Calculated properties

| formula | symmetry | theory | remark | formation energy from the elements [eV per atom] |
|---|---|---|---|---|
| monoclinic sodium gallium arsenide NaGaAs | C2/m, No. 12 | DFT-r2SCAN | - | -0.51 |
| orthorhombic intermetallic YAu3 | Pmmn, No. 59 | DFT-r2SCAN | - | -0.77 |
| monoclinic intermetallic Pt2Pd2Ni5 | C2/m, No. 12 | DFT-HSE06 | doubtful: it includes the strain energy of another functional's geometry | -0.25 |
| In2GaTe2Se | I4mm | DFT-HSE06 | doubtful: it includes the strain energy of another functional's geometry | -0.33 |